{"compound": "α-As₂Te₃", "space_group": "C2/m, No. 12", "system": "Co_As center, Wyckoff letter i, multiplicity 4, bonded to 6 Te, mean bond length 2.88 Å", "method": "DFT-HSE06", "distance from the Co atom to its nearest neighbour, Te (charge 0) [Å]": 2.53, "displacement of the Co atom from the lattice site (charge 0) [Å]": 0.14, "distance from the Co atom to its nearest neighbour, Te (charge -1) [Å]": 2.70, "displacement of the Co atom from the lattice site (charge -1) [Å]": 0.10}